cubic NdMgCu4 (space group F-43m) was studied in r2SCAN, where its states at the Fermi level equals 0.44 per eV per atom.
Within r2SCAN, monoclinic Y3Sn2Si2 (space group C2/m) is found to have a states at the Fermi level of 0.44 per eV per atom.
AgAu2GaTe4 (space group I-42m) was studied in r²SCAN+rVV10, where its states at the Fermi level equals 0.59 per eV per atom.
tetragonal Hf5RuRh4 (space group P4/mmm) was studied in r2SCAN, where its states at the Fermi level equals 0.78 per eV per atom.
Within r2SCAN, trigonal Ti10Ga6N (space group P-31m) is found to have a states at the Fermi level of 0.59 per eV per atom.
Within r2SCAN, monoclinic Pt3AuB (space group C2/m) is found to have a states at the Fermi level of 0.30 per eV per atom.
Within r2SCAN, hexagonal Ti4GaGeN2 (space group P-6m2) is found to have a states at the Fermi level of 0.45 per eV per atom.
Within r2SCAN, Rb5ThO5 (space group C2/m) is found to have a states at the Fermi level of 0.75 per eV per atom.
rhombohedral BaPt3In4 (space group R-3m) was studied in r2SCAN, where its states at the Fermi level equals 0.44 per eV per atom.
Within r²SCAN+rVV10, AuSn2Se (space group R-3m) is found to have a states at the Fermi level of 0.42 per eV per atom.
orthorhombic Sr2IrPtAl4 (space group Amm2) was studied in r2SCAN, where its states at the Fermi level equals 0.46 per eV per atom.
LaNi5As2 (space group Immm) was studied in r2SCAN, where its states at the Fermi level equals 0.77 per eV per atom.
Within r2SCAN, monoclinic Sc3Se2S2 (space group C2/m) is found to have a states at the Fermi level of 0.35 per eV per atom.
Within r2SCAN, tetragonal SrCoIrB2 (space group I-4m2) is found to have a states at the Fermi level of 0.17 per eV per atom.
monoclinic CsPdSe (space group C2/m) was studied in r²SCAN+rVV10, where its states at the Fermi level equals 0.24 per eV per atom.
Within r²SCAN+rVV10, Ca6RhPt (space group Amm2) is found to have a states at the Fermi level of 0.54 per eV per atom.